Calculated properties

transition-state theory on optB88-vdW//r2SCAN+rVV10 run on amorphous SiO₂ with 4.1 OH/nm², MoO2Cl2 adsorbed on a full inhibitor layer of (dimethylamino)trimethylsilane (bound by SiMe3(NMe2) + H* → SiC3H9* + C2H7N; 2.8 per nm²), 1.45 nm² cell (remark: not checked against measurements; one patch of a glass that a learned potential made; the slab has a lower form; with estimated vibrations) finished: 250 °C rate constant for desorption as the intact molecule, as log10(k/s⁻¹) = 12.3